Computed values

We ran r²SCAN+U on Pb2CoTaO6 (Imm2) and found that its mass per unit volume is 9.67 g cm⁻³ and its decomposition energy ΔEd (compound minus competing phases) is 105 meV atom⁻¹.
When Na3BrCl2 (P-3m1) is calculated with HSE06, the theoretical smallest valence-to-conduction band separation at the same k-point is 5.47 eV, the mass per unit volume is 2.54 g cm⁻³ and the decomposition energy ΔEd (compound minus competing phases) is 5 meV atom⁻¹.
When monoclinic KBiO2 (Pm) is calculated with rev-vdW-DF2, the magnetic moment per atom is 0.0 μB/atom.
When tetragonal Cs2UI4Br2 (I4/mmm) is calculated with r²SCAN+rVV10, the mass per unit volume is 5.02 g cm⁻³ and the cohesive energy is 3.40 eV atom⁻¹.
We ran r2SCAN on rhombohedral Nb5Al4C5N4 (R3m) and found that its formation enthalpy is -1.0 eV atom⁻¹.
We ran r²SCAN+U on monoclinic NiO(OH) (nickel oxyhydroxide) (C2/c) and found that its atomic volume is 9 Å3/atom.
When Nb3Br7 (I4/mmm) is calculated with r²SCAN+D4, the atomic volume is 29 Å3/atom.
We ran HSE06 on rhombohedral In2TeS (R3m) and found that its theoretical smallest valence-to-conduction band separation at the same k-point is 0.94 eV.